H-terminated Ge(100)-(2×1) (one H per dimer atom), etch step (*Ge)2Ge(OH)2 + H2O(g) + NH3(g) → (*Ge)Ge(OH)3 + *GeH + NH3(g) (H2O breaking the Ge-Ge back bond, with NH3 as the proton's relay; once the site has reacted with 1 H2O), periodic slab with a lateral area of 1.28 nm²; HSE06-D3(BJ)//r²SCAN+rVV10 (remark: its k-points omit Γ, so the gap may be too wide); calculated thin-slab bandgap (before the etch step, surface states included) 1.81 eV; highest occupied level of the slab relative to the vacuum level before reaction -5.15 eV; lowest unoccupied level of the slab relative to the vacuum level before reaction -3.34 eV; calculated thin-slab E_gap incl. surface states after reaction and desorption of any volatile product 1.85 eV; E_HOMO of the reacted slab (E_vac = 0, any gas product removed) -5.23 eV; lowest unoccupied eigenvalue of the reacted slab, referenced to the vacuum level, with no gas-phase products present -3.38 eV
tetragonal BaTiO3 in P4mm, Mo on Ba's site; DD-RSH-CAM (remark: the perfect host is probably unstable at 0 K; less sure for a partly filled d or f shell); donor level (0/+) above Ev 3.75 eV; donor level (0/+) below Ec 0.57 eV
WCl5 on the bare GaN(10-10) surface, coverage 1.01 per nm², reacted: split into WCl4 (on Ga and N) and Cl (on Ga), 1 W-Cl bond opened; rev-vdW-DF2//r²SCAN+rVV10 (remark: not checked against measurements; other products may be lower); energy change on reactive adsorption of the gas-phase molecule (negative if exothermic) -4.09 eV
aqueous reaction in which the HO2⁻ anion oxidizes the gallium–arsenic bond of the GaAs model cluster Ga(OH)2(H2O)-AsH2, microsolvated by 3 additional H2O, etchant at 1 M, multistep oxidative route, not the lowest identified; LC-ωPBE-D3(BJ)/SMD//B3LYP-D4 (remark: this method missed its lab check; the metal has fewer neighbors than in many solids, so may react far more easily than its film; the metal may hold too few waters; ωB97M-V's barriers on metals are below measured ones); free energy of activation ΔG_act (25 °C, max. rise from reactants or any prior minimum) 133.6 kJ/mol